## GaBi3O6 (Cmc2_1, orthorhombic)
HSE06 results
calculated min. direct gap: 3.87 eV
calculated energy gap including spin-orbit interaction: 3.01 eV
calculated Eg^dir (with SOC): 3.14 eV

## FeBaLi3N3 (R-3, rhombohedral)
HSE06 results
calculated min. direct gap: 2.46 eV

## Rb4US5 (I4)
HSE06 results
calculated min. direct gap: 2.31 eV
calculated energy gap including spin-orbit interaction: 1.81 eV
calculated Eg^dir (with SOC): 1.91 eV

## Zn4KAs2P (P4/mmm, tetragonal)
HSE06 results
calculated min. direct gap: 0.68 eV
calculated energy gap including spin-orbit interaction: 0.60 eV
calculated Eg^dir (with SOC): 0.60 eV